compound  space group  theory  result
Ba5Sb2Te5F6  P4mm  rev-vdW-DF2  computed E_g^dir 0.23 eV
LiSr(CO3)F  P-6  HSE  computed E_g^dir 6.78 eV
Cs2RbGaF6  Fm-3m  HSE  computed E_g^dir 8.50 eV
GeF2  P212121  HSE  computed E_g^dir 5.60 eV
Rb4Hg3Sn3F18  C2/m  HSE  computed E_g^dir 3.56 eV
ZnNi(CN)4  P4_2/mcm  HSE  computed E_g^dir 5.37 eV
KCu2NbS4  P2  HSE  computed E_g^dir 2.78 eV
PbSn2Se3  Cmc2_1  HSE  computed E_g^dir 0.85 eV
LiSr2NTe  P4/mmm  HSE  computed E_g^dir 0.95 eV; ρ_calc 4.55 g/cm3; decomposition energy ΔE_d (compound minus competing phases) 40 meV per atom
RbInO2  I-42d  r²SCAN  computed E_g^dir 2.24 eV
Li2In4S5  P-3m1  HSE  computed E_g^dir 0.53 eV
CsLi(N3)2  P2_1/m  HSE  computed E_g^dir 5.33 eV